Calculated properties

With BEEF-vdW on rev-vdW-DF2 geometries, we obtain for an ordered monolayer of the carboxylic acid C11H5F17O2 (R-COOH → RCOO* + H*, R = 1H,1H,2H,2H-perfluorodecyl, H* on a surface anion) on Al2O3(1-102) (α phase, clean surface) (remark: not checked against measurements; a small difference, which magnifies errors) a reaction energy per added molecule (on going from 2.05 to 2.74 per nm², negative if favourable) of -3.6 eV and a reaction energy per added molecule (on going from 2.74 to 3.08 per nm², negative if favourable) of -4.0 eV.
With optB88-vdW on rev-vdW-DF2 geometries, we obtain for an ordered monolayer of the alcohol C12H26O (R-OH → RO* + H*, R = dodecyl, H* on a surface anion) on bare (110)-oriented RuO2 surface (remark: not checked against measurements; r2SCAN+rVV10's magnetism here may be an artefact; a small difference, which magnifies errors; at one density or more, protons moved, so the layer isn't quite the equation's product; at one density or more, without spin, though the layer may be magnetic) a reaction energy per added molecule (on going from 3.40 to 5.10 per nm², negative if favourable) of -2.3 eV.
Calculations on an ordered monolayer of the carboxylic acid C9H18O2 (R-COOH → RCOO* + H*, R = octyl, H* on a surface anion) on bare rutile GeO2(110) with rev-vdW-DF2 (remark: not checked against measurements; sensitive to the slab's thickness; a small difference, which magnifies errors; at one density or more, protons moved, so the layer isn't quite the equation's product) yield a reaction energy per added molecule (on going from 3.74 to 4.20 per nm², negative if favourable) of -0.8 eV.
With BEEF-vdW on rev-vdW-DF2 geometries, we obtain for an ordered monolayer of the carboxylic acid C13H23F3O2 (R-COOH → RCOO* + H*, R = 12,12,12-trifluorododecyl, H* on a surface anion) on pristine anatase TiO2(101) (remark: not checked against measurements; a small difference, which magnifies errors) a reaction energy per added molecule (on going from 2.58 to 3.45 per nm², negative if favourable) of -2.0 eV.
Calculations on an ordered monolayer of the alkyne C20H38 (R-C≡CH → RCC* + ½ H2, R = octadecyl) on unmodified tantalum (110) with optB88-vdW on rev-vdW-DF2 geometries (remark: not checked against measurements; a small difference, which magnifies errors) yield a reaction energy per added molecule (on going from 3.72 to 4.35 per nm², negative if favourable) of -5.9 eV and a reaction energy per added molecule (on going from 4.35 to 5.21 per nm², negative if favourable) of -5.4 eV.
With BEEF-vdW on rev-vdW-DF2 geometries, we obtain for an ordered monolayer of the carboxylic acid C13H26O2 (R-COOH → RCOO* + H*, R = dodecyl, H* on a surface anion) on bare tetragonal SrTiO3(001), TiO2-ended (remark: not checked against measurements; a small difference, which magnifies errors) a reaction energy per added molecule (on going from 3.30 to 4.95 per nm², negative if favourable) of -1.1 eV.
With optB88-vdW on rev-vdW-DF2 geometries, we obtain for an ordered monolayer of the alcohol C10H5F17O (R-OH → RO* + ½ H2, R = 1H,1H,2H,2H-perfluorodecyl) on unmodified aluminum (111) (remark: not checked against measurements; a thicker slab binds a little more weakly; a small difference, which magnifies errors) a reaction energy per added molecule (on going from 2.42 to 2.90 per nm², negative if favourable) of -2.0 eV and a reaction energy per added molecule (on going from 2.90 to 3.63 per nm², negative if favourable) of -2.0 eV.
Calculations on an ordered monolayer of the phosphonic acid C8H19O3P (R-PO(OH)2 → RPO3H* + H*, R = octyl, H* on a surface anion) on bare rutile SnO2(110) with BEEF-vdW on rev-vdW-DF2 geometries (remark: not checked against measurements; sensitive to the slab's thickness; a small difference, which magnifies errors; at one density or more, a proton has passed between the heads, so the equation gives their average form; at one density or more, protons moved, so the layer isn't quite the equation's product) yield a reaction energy per added molecule (on going from 2.33 to 3.11 per nm², negative if favourable) of -2.2 eV.
With BEEF-vdW on rev-vdW-DF2 geometries, we obtain for an ordered monolayer of the thiol C12H23F3S (R-SH → RS* + ½ H2, R = 12,12,12-trifluorododecyl) on unmodified silver (111) (remark: not checked against measurements; without the metal adatoms that real thiolates bind; a small difference, which magnifies errors) a reaction energy per added molecule (on going from 3.47 to 3.97 per nm², negative if favourable) of 0.0 eV and a reaction energy per added molecule (on going from 3.97 to 4.63 per nm², negative if favourable) of -1.3 eV.
Calculations on an ordered monolayer of the amine C12H27N (R-NH2 → RNH2*, R = dodecyl) on bare WC(0001), ending in W with r2SCAN+rVV10 on rev-vdW-DF2 geometries (remark: not checked against measurements; a small difference, which magnifies errors) yield a reaction energy per added molecule (on going from 3.90 to 4.55 per nm², negative if favourable) of -2.1 eV and a reaction energy per added molecule (on going from 4.55 to 5.47 per nm², negative if favourable) of -1.4 eV.
Calculations on an ordered monolayer of the phosphonic acid C18H39O3P (R-PO(OH)2 → RPO3H* + ½ H2, R = octadecyl) on unmodified iridium (111) with r2SCAN+rVV10 on rev-vdW-DF2 geometries (remark: not checked against measurements; a thicker slab probably binds a little more strongly; a small difference, which magnifies errors; at one density or more, a proton has passed between the heads, so the equation gives their average form) yield a reaction energy per added molecule (on going from 3.93 to 4.49 per nm², negative if favourable) of -1.7 eV and a reaction energy per added molecule (on going from 4.49 to 5.24 per nm², negative if favourable) of -2.8 eV.
With BEEF-vdW on rev-vdW-DF2 geometries, we obtain for an ordered monolayer of the carboxylic acid C19H38O2 (R-COOH → RCOO* + ½ H2, R = octadecyl) on unmodified molybdenum (110) (remark: not checked against measurements; a small difference, which magnifies errors; at one density or more, a carboxylate has bent over, and binds through its carbon too) a reaction energy per added molecule (on going from 4.09 to 4.77 per nm², negative if favourable) of -3.2 eV.
With rev-vdW-DF2, we obtain for an ordered monolayer of the thiol C11H24OS (R-SH → RS* + H*, R = 11-hydroxyundecyl, H* on a surface anion) on bare wurtzite ZnO(10-10) (remark: not checked against measurements; a small difference, which magnifies errors) a reaction energy per added molecule (on going from 2.98 to 3.98 per nm², negative if favourable) of -2.6 eV and a reaction energy per added molecule (on going from 3.98 to 4.47 per nm², negative if favourable) of -2.3 eV.
Calculations on an ordered monolayer of the phosphonic acid C12H11O3P (R-PO(OH)2 → RPO3H* + ½ H2, R = biphenyl-4-yl) on unmodified rhodium (111) with rev-vdW-DF2 (remark: not checked against measurements; a small difference, which magnifies errors) yield a reaction energy per added molecule (on going from 3.22 to 4.02 per nm², negative if favourable) of -3.1 eV and a reaction energy per added molecule (on going from 4.02 to 4.60 per nm², negative if favourable) of -0.4 eV.
Calculations on an ordered monolayer of the amine C6H7N (R-NH2 → RNH2*, R = phenyl) on clean β-Ga2O3(010) slab with BEEF-vdW on rev-vdW-DF2 geometries (remark: not checked against measurements; the uncoated surface has a lower, rebuilt form; a small difference, which magnifies errors) yield a reaction energy per added molecule (on going from 1.46 to 2.91 per nm², negative if favourable) of -1.2 eV and a reaction energy per added molecule (on going from 2.91 to 4.37 per nm², negative if favourable) of -0.9 eV.
Calculations on an ordered monolayer of the sulfonic acid C4H10O3S (R-SO3H → RSO3* + H*, R = butyl, H* on a surface anion) on bare hexagonal La2O3(0001) with rev-vdW-DF2 (remark: not checked against measurements; a small difference, which magnifies errors; at one density or more, includes a rearrangement of the surface) yield a reaction energy per added molecule (on going from 2.99 to 3.74 per nm², negative if favourable) of -2.9 eV and a reaction energy per added molecule (on going from 3.74 to 4.99 per nm², negative if favourable) of -0.7 eV.
Calculations on an ordered monolayer of the thiol C6HF5S (R-SH → RS* + ½ H2, R = pentafluorophenyl) on unmodified nickel (111) with rev-vdW-DF2 (remark: not checked against measurements; a small difference, which magnifies errors; at one density or more, a lower structure may have been missed) yield a reaction energy per added molecule (on going from 2.75 to 3.21 per nm², negative if favourable) of -2.1 eV.
With rev-vdW-DF2, we obtain for an ordered monolayer of the phosphonic acid C18H39O3P (R-PO(OH)2 → RPO3* + H2, R = octadecyl) on unmodified platinum (111) (remark: not checked against measurements; a small difference, which magnifies errors) a reaction energy per added molecule (on going from 3.75 to 4.28 per nm², negative if favourable) of -1.7 eV and a reaction energy per added molecule (on going from 4.28 to 5.00 per nm², negative if favourable) of -0.4 eV.
Calculations on an ordered monolayer of the carboxylic acid C9H18O2 (R-COOH → RCOO* + ½ H2, R = octyl) on bare ZrN(100) with rev-vdW-DF2 (remark: not checked against measurements; a small difference, which magnifies errors) yield a reaction energy per added molecule (on going from 3.18 to 3.82 per nm², negative if favourable) of -3.7 eV and a reaction energy per added molecule (on going from 3.82 to 4.77 per nm², negative if favourable) of -3.5 eV.
Calculations on an ordered monolayer of the thiol C8H18S (R-SH → RS* + ½ H2, R = octyl) on bare (110)-oriented NiAl surface with r2SCAN+rVV10 on rev-vdW-DF2 geometries (remark: not checked against measurements; a small difference, which magnifies errors) yield a reaction energy per added molecule (on going from 3.46 to 4.33 per nm², negative if favourable) of -1.7 eV.
With optB88-vdW on rev-vdW-DF2 geometries, we obtain for an ordered monolayer of the thiol C10H5F17S (R-SH → RS* + ½ H2, R = 1H,1H,2H,2H-perfluorodecyl) on bare Re(0001) (remark: not checked against measurements; a small difference, which magnifies errors) a reaction energy per added molecule (on going from 2.54 to 3.05 per nm², negative if favourable) of -3.9 eV and a reaction energy per added molecule (on going from 3.05 to 3.81 per nm², negative if favourable) of -2.8 eV.